Task: estimate the r²SCAN result for a Zn atom (bonded to 4 O; 3.30 Å from the defect) at an O vacancy holding two H (charge 0; as two H on metals; the missing O was bonded to 2 In and 2 Zn; nearest metals In at 2.0 Å, Zn at 2.2 Å, In at 2.3 Å, Zn at 2.5 Å and Zn at 3.5 Å) in reduced-density amorphous InGaZnO4 (ρ = 5.53 g cm⁻³) (remark: not checked against measurements; a learned potential made the glass; with the core hole its sign may differ).
Answer: initial-state contribution to the Zn 1s binding energy shift from the average over Zn atoms in the defect-free film 0.06 eV and Zn 1s binding energy shift in the initial-state approximation, relative to the same atom without the defect -0.30 eV